DFT results

| Formula | System | Theory | Remark | ΔE_rxn (electronic) [eV] | Thermodynamic driving force as ΔG of reaction at 200 °C, each gas at 1 bar [eV] | Thermodynamic driving force as ΔG of reaction at 300 °C, each gas at 1 bar [eV] | Thermodynamic driving force as ΔG of reaction at 400 °C, each gas at 1 bar [eV] |
|---|---|---|---|---|---|---|---|
| net deposition reaction of MoSi2(s) from Mo(N(CH3)2)4(g) and 2 SiH3CH3(g), releasing 4 CH3NCH2(g), 5 H2(g) and 2 CH3(g) | - | optB88-vdW//rev-vdW-DF2 | this method missed its lab check, putting depositions too far uphill | 6.33 | 0.19 | -0.88 | -1.97 |
| formation of solid tungsten from WF6(g) and 3/4 Si2H6(g) with release of 3/2 SiF4(g) and 9/4 H2(g) | - | RPBE//rev-vdW-DF2 | this method missed its lab check, putting depositions too far uphill | -4.55 | -5.60 | -5.80 | -6.00 |
| the reaction Cu(hfac)(vtms)(g) + 1/2 N2H4(g) → Cu(s) + Hhfac(g) + vtms(g) + 1/2 NHNH(g) | Hhfac: hexafluoroacetylacetone (enol), hfac: hexafluoroacetylacetonate, vtms: vinyltrimethylsilane, SiC5H12 | optB88-vdW//rev-vdW-DF2 | this method missed its lab check, putting depositions too far uphill | 0.72 | -0.24 | -0.42 | -0.60 |